Calculations on the (100) surface of WSi2C3 (space group Imm2) (9.1 Å film) with DFT-r2SCAN yield a density of states N(E) averaged over approximately EF ± 0.2 eV of 0.265 states/eV per atom.
With DFT-r2SCAN, we obtain for the (110) surface plane of Co2Ni2GeSi3 (space group Fmm2) (6.6 Å thick) a density of states N(E) averaged over approximately EF ± 0.2 eV of 0.482 states/eV per atom, a spin polarization near the Fermi level of -19.66 % and a largest atomic spin magnetic moment of 0.868 μB.
With DFT-r2SCAN, we obtain for the (110) surface plane of HfPdZn2 (space group F-43m) (6.7 Å thick) a density of states N(E) averaged over approximately EF ± 0.2 eV of 0.601 states/eV per atom.
With DFT-PBEsol, we obtain for the (11-20) surface plane of Hf4C3 (space group R-3m) (4.9 Å thick) a density of states N(E) averaged over approximately EF ± 0.2 eV of 0.623 states/eV per atom.
Calculations on the (110) surface plane of La5As4S (space group I4/mmm) (6.1 Å thick) with TM yield a density of states N(E) averaged over approximately EF ± 0.2 eV of 0.328 states/eV per atom.
Calculations on the (110) surface plane of Hf2NbGe (space group P4/mmm) (4.9 Å thick) with vdW-DF3-opt2 yield a density of states N(E) averaged over approximately EF ± 0.2 eV of 1.441 states/eV per atom.
Calculations on the (110) surface plane of Ta4WMo5 (space group P4/mmm) (4.5 Å thick) with DFT-r2SCAN yield a density of states N(E) averaged over approximately EF ± 0.2 eV of 1.238 states/eV per atom.
With DFT-r2SCAN, we obtain for the (10-10) surface plane of Mg3Y2Au4 (space group P-3m1) (8.2 Å thick) (remark: doubtful: the cells may differ in a second way, such as a distortion that only some of them made, so their differences needn't come from the stated change) a density of states N(E) averaged over approximately EF ± 0.2 eV of 0.561 states/eV per atom.
With DFT-PBEsol, we obtain for Ti2V2Mn (space group I4/mmm) a density of states N(E) averaged over approximately EF ± 0.2 eV of 1.324 states/eV per atom.
With DFT-HSE06, we obtain for a (10-10) thin film of Sc3Ga (thickness of about 11 Å, with substitution of the outermost Sc by Ti) a density of states N(E) averaged over approximately EF ± 0.2 eV of 0.397 states/eV per atom, a spin polarization near the Fermi level of -22.29 % and a largest atomic spin magnetic moment of 1.756 μB.
Calculations on the (110) surface plane of Mg4MnPd5 (space group P4/mmm) (4.3 Å thick) with r2SCAN+rVV10 (remark: not the ground state; doubtful) yield a density of states N(E) averaged over approximately EF ± 0.2 eV of 0.360 states/eV per atom.
Calculations on the (100) surface plane of SrScPd2Al (space group I-4m2) (4.3 Å thick) with HSE12s+SOC yield a density of states N(E) averaged over approximately EF ± 0.2 eV of 0.763 states/eV per atom.
Calculations on the (100) surface of Zr2AuAl2 (space group P4/mbm) (9.8 Å film) with DFT-HSE06 yield a density of states N(E) averaged over approximately EF ± 0.2 eV of 0.456 states/eV per atom.
With DFT-PBEsol, we obtain for the (110) surface of Ag5SF4 (space group I4/m) (11.0 Å film) a density of states N(E) averaged over approximately EF ± 0.2 eV of 0.447 states/eV per atom.
With vdW-DF2, we obtain for the (010) surface plane of Y2CrMoCSi2 (space group Cm) (9.3 Å thick) a density of states N(E) averaged over approximately EF ± 0.2 eV of 0.565 states/eV per atom.
Calculations on the (100) surface plane of BaCuSi (space group P4/nmm) (6.2 Å thick) with DFT-HSE06 yield a density of states N(E) averaged over approximately EF ± 0.2 eV of 0.444 states/eV per atom.
With HSE12s, we obtain for the (101) surface plane of Rh5AgIn4 (space group P4/mmm) (9.4 Å thick) a density of states N(E) averaged over approximately EF ± 0.2 eV of 0.342 states/eV per atom.
With HSE12s, we obtain for the (110) surface of Y3ZnGa2 (space group P4/mmm) (9.9 Å film) a density of states N(E) averaged over approximately EF ± 0.2 eV of 0.555 states/eV per atom.
With DFT-PBEsol, we obtain for LaPb (space group I4_1/amd) a density of states N(E) averaged over approximately EF ± 0.2 eV of 0.706 states/eV per atom and a mean Fermi speed of 5.251 10⁵ m/s.
With HSEsol, we obtain for the (100) surface of Zr2Ni2Sn (space group P42/mnm) (7.0 Å film) a density of states N(E) averaged over approximately EF ± 0.2 eV of 0.563 states/eV per atom.
Calculations on the (100) surface plane of Sc2ZnAl2 (space group P4/mbm) (6.5 Å thick) with DFT-HSE06 yield a density of states N(E) averaged over approximately EF ± 0.2 eV of 0.610 states/eV per atom.
Calculations on the (001) surface of Y2PtSi (space group P21/m) (7.3 Å film) with DFT-HSE06 (remark: doubtful) yield a density of states N(E) averaged over approximately EF ± 0.2 eV of 0.193 states/eV per atom.
Calculations on the (100) surface plane of La3Pd2Si2N3 (space group I4/mmm) (7.7 Å thick) with DFT-r2SCAN yield a density of states N(E) averaged over approximately EF ± 0.2 eV of 0.480 states/eV per atom.
With DFT-PBEsol, we obtain for the (110) surface plane of ErAu4 (space group I4/m) (9.4 Å thick) a density of states N(E) averaged over approximately EF ± 0.2 eV of 1.716 states/eV per atom, a spin polarization near the Fermi level of -82.74 % and a largest atomic spin magnetic moment of 2.546 μB.
With DFT-HSE06, we obtain for the (110) surface plane of Mo3Cr (space group P4/mmm) (4.3 Å thick) (remark: doubtful) a density of states N(E) averaged over approximately EF ± 0.2 eV of 0.880 states/eV per atom.
Calculations on the (10-10) surface plane of ScHfP2 (space group R-3m) (4.2 Å thick) with DFT-HSE06 yield a density of states N(E) averaged over approximately EF ± 0.2 eV of 0.342 states/eV per atom.
Calculations on BaLaZn2Si2 (space group P-3m1) with DFT-PBEsol yield a density of states N(E) averaged over approximately EF ± 0.2 eV of 0.627 states/eV per atom, a modulus of rigidity (Hill average) of 44.76 GPa, a Young's modulus (Voigt–Reuss–Hill average) of 108.9 GPa, an elastic stiffness coefficient c11 of 141.6 GPa, an elastic stiffness coefficient c12 of 30.91 GPa and an elastic stiffness coefficient c13 of 34.47 GPa.
With DFT-PBEsol, we obtain for the (11-20) surface plane of BaPdP (space group P6_3/mmc) (8.3 Å thick) a density of states N(E) averaged over approximately EF ± 0.2 eV of 0.782 states/eV per atom.
With MS-PBEl, we obtain for the (110) surface plane of Ca2LaY (space group P4mm) (5.3 Å thick) (remark: doubtful) a density of states N(E) averaged over approximately EF ± 0.2 eV of 1.498 states/eV per atom.
Calculations on the (11-20) surface plane of RhNiSi4 (space group R-3m) (3.9 Å thick) with DFT-HSE06 yield a density of states N(E) averaged over approximately EF ± 0.2 eV of 0.295 states/eV per atom.
Calculations on the (10-10) surface of Sr3RhIn3Sn2 (space group P-62m) (6.7 Å film) with DFT-HSE06 yield a density of states N(E) averaged over approximately EF ± 0.2 eV of 0.898 states/eV per atom.
Calculations on the (10-11) surface plane of Ag2Cu3 (space group R-3m) (9.4 Å thick) with r2SCAN+D4 yield a density of states N(E) averaged over approximately EF ± 0.2 eV of 0.266 states/eV per atom.